{"formula": "CHNH* → CH* + NH* on D0₂₃ ZrAl₃(110) (Al-terminated)", "xc": "r2SCAN+rVV10//rev-vdW-DF2", "remark": "not checked against measurements", "ΔEr (each adsorbed species calculated separately) [eV]": -1.16}
{"formula": "amorphous SiBCN with 8% H (modelled as Si28B24N54C8H10)", "case": "reaction B-C + HBr → B-Br + H-C of one molecule with one B-C bond, at one 1.65 Å bond picked as typical, with the attacked B bonded to 2 N and 1 C, and the leaving C to 3 B and 1 Si at angles of 103°, 113° and 117° to the bond", "xc": "rev-vdW-DF2 on r2SCAN+rVV10 geometries", "remark": "the same calculation in r2SCAN+rVV10 missed its lab check on reaction energies; the glass is a bond-switching model; this glass's gap and easiest reactions may be those of defects; the molecule splits at another bond first", "product-state energy with the free molecule plus empty glass as the zero of energy (negative = more stable) [eV]": -0.67}
{"formula": "reaction Hf(cyclo[CCHCHCHCH])(NH)* → Hf(cyclo[CCHCHCHCH])* + NH* on Hf/N-terminated HfN(100)", "xc": "rev-vdW-DF2", "remark": "this method puts whole depositions too far uphill", "ΔEr (each adsorbed species calculated separately) [eV]": 2.08}
{"formula": "the reaction Rh(acac)3* → Rh(CH3C(O)CC(CH3)O)(acac)2* + H* on Al/Rh-terminated RhAl(110)", "case": "acac: acetylacetonate", "xc": "RPBE//rev-vdW-DF2", "remark": "this method puts whole depositions too far uphill; the surface itself rearranges; close to its periodic image, so may depend on the cell's size", "ΔEr (each adsorbed species calculated separately) [eV]": -1.27}
{"formula": "reaction Ta(N(CH3)2)5(NH2)* → Ta(HN(CH3)2)(N(CH3)2)4(NH)* on N-terminated ε-TaN(10-11)", "xc": "r2SCAN+rVV10//rev-vdW-DF2", "remark": "this method puts whole depositions too far uphill", "ΔEr (each adsorbed species calculated separately) [eV]": -0.04}
{"formula": "hydrogen-covered InN(0001)", "case": "reaction In(CH3)3(g) + H* → In(CH3)2* + CH4(g) (exchange with a surface group; the molecule's C atom bonds to the surface group's H atom, and the rest of the molecule stays on the surface) at a surface In atom, H-covered to 0.75 monolayer, 1.30 nm² periodic surface cell", "xc": "r2SCAN+rVV10", "remark": "not checked against measurements; a carrier lies partly on the slab's underside; other bonds change too; the product isn't quite the equation's", "energy of the adsorbed products relative to the separated reactants, before desorption [eV]": -1.92}
{"formula": "monolayer-H-covered 4H-SiC(0001̄), one H per top-layer C atom", "case": "etch step (*Si)2CH2 → the surface without it + CH2(g) (CH2 leaving; once the site has reacted with 1 H2), 0.98 nm² surface cell", "xc": "rev-vdW-DF2//r2SCAN+rVV10", "remark": "r2SCAN+rVV10 missed its lab check on desorption; on the hexagonally stacked one of this polytype's two terraces", "ΔE to the separated products [eV]": 4.55}
{"formula": "AlH₂(N(CH₃)₂)(ads) → AlH(N(CH₃)₂)(ads) + H(ads) on RuAl(110) (Al/Ru-terminated)", "xc": "optB88-vdW//rev-vdW-DF2", "remark": "this method puts whole depositions too far uphill", "ΔEr (each adsorbed species calculated separately) [eV]": 0.07}
{"formula": "step in which adsorbed CH₂C(O)CHC(CH₂)O and adsorbed O react to give adsorbed CH₂C(O)CHC(CH)O and adsorbed OH on Rh(100)", "xc": "RPBE//rev-vdW-DF2", "remark": "not checked against measurements", "ΔEr (each adsorbed species calculated separately) [eV]": 0.08}
{"formula": "cyclo[CH(SiH₃)CHCHCHCH]* → cyclo[CH(SiH₂)CHCHCHCH]* + H* on Si/Ti-terminated Ti₅Si₃(0001)", "xc": "r2SCAN+rVV10//rev-vdW-DF2", "remark": "not checked against measurements; run without spin, with rev-vdW-DF2's change with spin added; the program warned about an electronic state", "ΔEr (each adsorbed species calculated separately) [eV]": -1.37}
{"formula": "CH₃C(C)NH₂* → CH₃C(C)NH* + H* on Pt(111)", "xc": "RPBE//rev-vdW-DF2", "remark": "not checked against measurements", "ΔEr (each adsorbed species calculated separately) [eV]": 0.70}
{"formula": "HCOOH* → COOH* + H* on Ru(101̄5) with 2.2 trimethylenemethane units per nm² preadsorbed", "case": "1.35 nm² cell, tmm: trimethylenemethane", "xc": "optB88-vdW//rev-vdW-DF2", "remark": "not checked against measurements; the layer rearranges into a lower form than its reference; an adsorbed state may be short-lived; the layer has a lower arrangement that the search missed; the search may have missed a lower arrangement of the layer", "ΔEr (each adsorbed species calculated separately) [eV]": -0.48}
{"formula": "reaction H2* → 2 H* on Ni/Si-terminated NiSi(111) precovered with 1.9 (EtCp) per nm²", "case": "surface cell area 1.54 nm²", "xc": "RPBE//rev-vdW-DF2", "remark": "not checked against measurements", "ΔEr (each adsorbed species calculated separately) [eV]": -1.13}
{"formula": "CH₂CHCHCH(a) → CHCHCHCH(a) + H(a) on the Al-terminated (101̄1) face of Ni₂Al₃", "xc": "RPBE//rev-vdW-DF2", "remark": "not checked against measurements", "ΔEr (each adsorbed species calculated separately) [eV]": 0.30}
{"formula": "otherwise H-saturated Si(110)", "case": "reaction Cl* + H* → HCl(g) (recombinative desorption) at two top atoms that face each other across a trough (Si-Cl and Si-H), 1.25 nm² surface cell", "xc": "rev-vdW-DF2//r2SCAN+rVV10", "remark": "not checked against measurements", "E_rxn to fully separated products [eV]": 3.07, "reaction energy to the adsorbed products, before desorption [eV]": 2.83, "E_des (product) [eV]": 0.24}
{"formula": "otherwise H-covered Si(001)-2×1", "case": "reaction GeCl3* + H* → GeCl2* + HCl(g) (elimination from an adsorbed fragment; the group's Cl leaves with the other site's H) at neighbouring atoms of two dimers in one row (Ge-GeCl3 and Ge-H), 2.36 nm² cell", "xc": "RPBE//r2SCAN+rVV10", "remark": "not checked against measurements", "ΔEr (to separated products, best site found) [eV]": 0.81}
{"formula": "BPSG with an atomic ratio B:P:Si = 3:2:14 (modeled as Si₂₈B₆P₄O₇₅)", "case": "reaction B-O + HBr → B-Br + H-O of one molecule with one B-O bond, single representative site, bond length 1.36 Å, bond angle 137° at the leaving O, nearest neighbors 3 O for the attacked B and 1 B and 1 Si for the leaving O", "xc": "r2SCAN on r2SCAN+rVV10 geometries", "remark": "the same calculation in r2SCAN+rVV10 missed its lab check on reaction energies; the glass is a bond-switching model; the attacked bond doesn't fully break", "product-state energy with the free molecule plus empty glass as the zero of energy (negative = more stable) [eV]": 0.77}
{"formula": "Al(CH₃CH(CH₂)CH₃)2* + NiCl₂* → Al(CH₃CH(CH₂)CH₃)2Cl* + NiCl* on the Al-terminated NiAl(100) surface", "xc": "RPBE//rev-vdW-DF2", "remark": "this method puts whole depositions too far uphill", "ΔEr (each adsorbed species calculated separately) [eV]": 0.15}
{"formula": "porous organosilicate glass (SiCOH) with a CH3:Si ratio of 2:3 (Si₂₇C₁₈O₄₅H₅₄ model)", "case": "reaction Si-CH3 + H2S → Si-SH + CH4 of one molecule with one Si-CH3 bond, 3-bond average, typical sites", "xc": "PBE0-D3(BJ) on r2SCAN+rVV10 geometries", "remark": "the same calculation in r2SCAN+rVV10 missed its lab check on reaction energies; the glass is a bond-switching model", "reaction energy (relative to the gas-phase molecule and pristine glass, by-product in the gas phase, negative if exothermic) [eV]": -0.64}
{"formula": "hydroxylated β-Ga₂O₃(010) with 5.8 terminal and 5.8 bridging OH/nm²", "case": "reaction O-GaEt2* + O3 → O-GaEt(OOOEt)* (oxidant's insertion; following O-H* + GaEt3 → O-GaEt2* + C2H6; the grafted Ga is bonded to one O and one OH of the surface), 1.37 nm² surface cell", "xc": "RPBE//r2SCAN+rVV10", "remark": "not checked against measurements", "product energy referenced to the separated reactants [eV]": -2.41}
{"formula": "clean (0001)-oriented β-Si₃N₄ surface", "case": "etch step CHF3(g) → CHF (on 1 N) + 2 F (each on 1 Si), with the surface's Si-N parted, and Si-N and Si-N formed (CHF3 breaking its C-F bond), 1.50 nm² surface cell", "xc": "HSE06-D3(BJ)//r2SCAN+rVV10", "remark": "not checked against measurements; the surface is metastable, as it has a lower form", "relative energy of the product (separated reactants = 0) [eV]": -5.42}
{"formula": "HfSiO₄ glass", "case": "reaction Si-O + NH3 → Si-NH2 + H-O of one molecule with one Si-O bond, at one 1.59 Å bond selected for low product energy, attacked Si coordinated by 4 O, leaving O by 1 Si and 1 Hf, Si–O–Hf angle 103°", "xc": "rev-vdW-DF2 on r2SCAN+rVV10 geometries", "remark": "the same calculation in r2SCAN+rVV10 missed its lab check on reaction energies; a learned potential made the glass; other bonds change too; the search is unsure in glasses with a metal", "product-state energy with the free molecule plus empty glass as the zero of energy (negative = more stable) [eV]": -0.54}
{"formula": "reaction SiH4* + Cl* → SiH3* + HCl* on Ru/Si-terminated CsCl-type RuSi(110) precovered with 7.2 Cl per nm²", "case": "surface cell area 0.97 nm²", "xc": "r2SCAN+rVV10//rev-vdW-DF2", "remark": "not checked against measurements; the surface itself rearranges; the layer rearranges into a higher form than its reference, and a lower one may exist; an adsorbed state may be short-lived", "ΔEr (each adsorbed species calculated separately) [eV]": 0.09}
{"formula": "pristine anatase TiO₂(101)", "case": "etch step *OH + *OH → *O + H2O(g) (H2O forming from OH and a neighbouring OH; once the site has reacted with 2 HBr), 1.16 nm² surface cell", "xc": "HSE06-D3(BJ)//r2SCAN+rVV10", "remark": "not checked against measurements; the initial surface may have a lower form", "energy change on reaction to the separated products [eV]": 1.23, "reaction energy to the adsorbed products, before desorption [eV]": 0.51}
{"formula": "cyclo[CH(SiI₂)CHCHCHCH](ads) → cyclo[CH(SiI)CHCHCHCH](ads) + I(ads) on Si-terminated ZrSi₂(021), axes ordered c < a < b", "xc": "rev-vdW-DF2", "remark": "not checked against measurements", "ΔEr (each adsorbed species calculated separately) [eV]": -1.00}
{"formula": "c-[CH(O)CHCHCHCHCH]* + O* → c-[CCHCHCH(O)CHCH]* + OH* on Ir(100)", "xc": "rev-vdW-DF2", "remark": "not checked against measurements", "ΔEr (each adsorbed species calculated separately) [eV]": -0.08}
{"formula": "hydroxylated hexagonal La₂O₃(0001) with a surface OH concentration of 10.0 × 10¹⁴ cm⁻²", "case": "reaction O-H* + O-Zr(C5H5)(NMe2)2* → (O)2Zr(C5H5)(NMe2)* + HNMe2 (later ligand exchange; following O-H* + ZrCp(NMe2)3 → O-Zr(C5H5)(NMe2)2* + HNMe2; the grafted Zr is bonded to one O and one OH of the surface), 1.20 nm² surface cell", "xc": "HSE06-D3(BJ)//r2SCAN+rVV10", "remark": "not checked against measurements", "best-site reaction energy, products separated [eV]": -0.07}
{"formula": "cleavage of one H atom from adsorbed Si₃H₈ to form SiH₃SiHSiH₃* and H* on the Sc/Si termination of ScSi(010) (axes chosen so that c < a < b)", "xc": "r2SCAN+rVV10//rev-vdW-DF2", "remark": "not checked against measurements", "ΔEr (each adsorbed species calculated separately) [eV]": -0.12}
{"formula": "reaction Si₃H₈* + Br* → SiH₃SiH₂SiH₂* + HBr* on Si/Ti-terminated C54-TiSi₂(131) (axes a < b < c)", "xc": "RPBE//rev-vdW-DF2", "remark": "not checked against measurements; a bond is so stretched that an adsorbate may be little more than its pieces", "ΔEr (each adsorbed species calculated separately) [eV]": 0.91}
{"formula": "SiN:H (Si-rich, amorphous, H content 13 at.%, model Si₅₂N₅₆H₁₆)", "case": "reaction Si-H + HBr → Si-Br + H2 of one molecule with one Si-H bond, for one typical Si–H bond of length 1.49 Å, with Si bound to 2 H and 2 N and the departing H bound to 1 Si", "xc": "r2SCAN on r2SCAN+rVV10 geometries", "remark": "the same calculation in r2SCAN+rVV10 missed its lab check on reaction energies; the glass is a bond-switching model", "reaction energy (relative to the gas-phase molecule and pristine glass, by-product in the gas phase, negative if exothermic) [eV]": -0.19}
{"formula": "bare TiN(100)", "case": "etch step *NH2 + *NH → *N + NH3(g) (NH3 forming from NH2 and a neighbouring NH; once the site has reacted with 3 HCl), 1.16 nm² cell", "xc": "r2SCAN+rVV10", "remark": "not checked against measurements; its electronic state is in doubt; the initial surface may have a lower form; the reference surface relaxed to a lower form", "reaction energy to the adsorbed products, before desorption [eV]": -1.09}
{"formula": "normal-density amorphous SiO₂ generated by bond switching", "case": "reaction Si-O + HCl → Si-Cl + H-O of one molecule with one Si-O bond, lowest obtained in a survey of bonds of the same type", "xc": "r2SCAN+rVV10", "remark": "this method missed its lab check on reaction energies; the glass is a bond-switching model", "product-state energy with the free molecule plus empty glass as the zero of energy (negative = more stable) [eV]": -0.23}